| crystal | system | functional | remark | result |
|---|---|---|---|---|
| N vacancy in the near-interface region of Si3N4 on polar-face GaN | 5.3 Å from the N-face GaN (000-1) interface (interface 2) into the amorphous Si3N4, bonded to 3 Si | TASK | one site in one model; includes a wider rearrangement of the stack; the defect moves or rebonds away from this site; not converged with the cell's size; the same calculation in HSE06 missed its lab check | effective correlation energy U_eff at charge state +2 -0.85 eV |
| gas-phase electron-impact dissociative ionization e + SnFCl3 → SnCl3⁺ + F + 2e | - | PBE0-D3(BJ)//ωB97X-D3(BJ) | not checked against measurements | 0 K thermochemical threshold energy 13.11 eV |
| gallium zinc oxide (amorphous, 5 Ga per 1 Zn) | Ga atom (bonded to 4 O at 1.79 to 1.89 Å) (the lower in coupling of 2 such), defect-free, melt-quenched sample 2 | HSE06 on r2SCAN geometries | such values missed their lab check; a learned potential made the glass | C_Q(⁷¹Ga) 11.4 MHz |
| amorphous SiO2 with one added Tl atom | in the 0 charge state, mean over the most stable site of each cell | DFT (r2SCAN) | this method missed its lab check; a learned potential made the glass | NN distance around Tl 3.12 angstrom |
| gas-phase reaction Hf(OMe)4 + H2O → Hf(OH)(OMe)3 + MeOH | - | PBE0-D3(BJ) | - | absolute value of the TS imaginary frequency 786 cm⁻¹; breaking O-H bond length in the transition state 1.210 angstrom; breaking Hf-O bond length in the transition state 2.162 angstrom; d(O-H) of the forming bond in the transition state 1.190 angstrom; d(Hf-O) of the forming bond in the transition state 2.206 angstrom |
| adsorbed H atom on B-precovered Ir(111), B precoverage 23.6 × 10¹⁴ cm⁻² | simulation cell of 1.61 nm² in the surface plane | optB88-vdW//rev-vdW-DF2 | the same calculation in rev-vdW-DF2 missed its lab check on clean surfaces; the search may have missed a lower arrangement of the layer; the clean surface's cell may differ in width | change in adsorption energy relative to the clean surface (positive = weaker binding) -0.22 eV |
| amorphous phase of InGaZnO4 (3 K/ps quench) | Ga atom (bonded to 4 O at 1.78 to 1.89 Å), defect-free, melt-quenched sample 8 | HSE06 on r2SCAN geometries | such values missed their lab check; a learned potential made the glass | C_Q(⁷¹Ga) 17.0 MHz |
| zinc-blende Ge0.5Si0.5 | H interstitial (H_i), using elemental reference phases for the atomic chemical potentials | rev-vdW-DF2 with HSE06 band edges | not checked against measurements | E_form (EF at midgap) 1.24 eV; q minimizing the formation energy E_f(q) at EF = Eg/2 above the VBM -1 e |